DFT results

[r2SCAN+rVV10] bare Mo(110) surface, surface Mo atom (bonded to H and 10 Mo, and to C and Co of the adsorbate; 0.1 Å above the adsorbate-free surface's top heavy atom) beside intact adsorbed CoCp2, at a coverage of 0.89/nm² (remark: partly dissociated, with a bond stretched by over 18%): Mo–H bond length = 2.13 Å, shortest Mo–Mo bond = 2.71 Å, largest bonded Mo–Mo distance = 3.17 Å, Mo–C bond length to the adsorbate = 2.26 Å, Mo–Co bond length to the adsorbate = 2.87 Å